Simulation summary

Compound & System & Method & Remark & Common logarithm of an upper bound to k in s⁻¹ at 300 °C, N₂ bath gas at 100 Pa \\
\hline
the gas-phase reaction Al(CH3CH(CH2)CH3)2F → Al(CH3CH(CH2)CH3)F + CH3CH(CH2)CH3 & - & a collision-limit estimate on CCSD(T)//PBE0-D3(BJ) with Lindemann falloff & not checked against measurements & -9.7 \\
gas-phase reaction MoO2I2 → MoOI2 + O & - & a collision-limit estimate on PBE0-D3(BJ) with Lindemann falloff & not checked against measurements & -34.0 \\
gas-phase reaction CH3CH(CH3)NH2 → CH3CHCH3 + NH2 & - & a collision-limit estimate on ωB97M-V//PBE0-D3(BJ) with Lindemann falloff & not checked against measurements & -13.1 \\
gas-phase reaction cyclo[C(CH3)CH2CH2CH2CH2CH] → cyclo[C(CH3)CH2CH2CH2CHCH] + H & - & a collision-limit estimate on ωB97M(2)//PBE0-D3(BJ) with Lindemann falloff & not checked against measurements & -15.0 \\
gas-phase reaction SiF4 → SiF3 + F & - & a collision-limit estimate on ωB97M(2)//PBE0-D3(BJ) with Lindemann falloff & not checked against measurements & -44.1 \\
the gas-phase reaction Ni(CH2CHCH2)2 → Ni(CH2CHCH2) + CH2CHCH2 & - & a collision-limit estimate on PBE0-D3(BJ) with Lindemann falloff & not checked against measurements & -8.7 \\
gas-phase reaction cyclo[CH(SiH3)CHCHCHCH] → Cp + SiH3 & - & a collision-limit estimate on r2SCAN-D4//PBE0-D3(BJ) with Lindemann falloff & not checked against measurements & -5.8 \\
gas-phase reaction AlCpI2 → AlCpI + I & - & a collision-limit estimate on ωB97M-V//PBE0-D3(BJ) with Lindemann falloff & not checked against measurements & -10.9 \\
gas-phase reaction SiH3OCH(CH3)2 → SiH2OCH(CH3)2 + H & - & a collision-limit estimate on CCSD(T)//PBE0-D3(BJ) with Lindemann falloff & not checked against measurements & -18.4 \\
gas-phase reaction dmbd → CH3C(CH2)CCH2 + CH3 & dmbd: 2,3-dimethylbutadiene & a collision-limit estimate on CCSD(T)//PBE0-D3(BJ) with Lindemann falloff & not checked against measurements & -15.0 \\
gas-phase reaction NiCl2 → NiCl + Cl & - & a collision-limit estimate on ωB97M(2)//PBE0-D3(BJ) with Lindemann falloff & not checked against measurements & -20.5 \\
gas-phase reaction CHICO → CHI + CO & - & a collision-limit estimate on r2SCAN-D4//PBE0-D3(BJ) with Lindemann falloff & not checked against measurements; a ground state's spin is unsure & -13.3 \\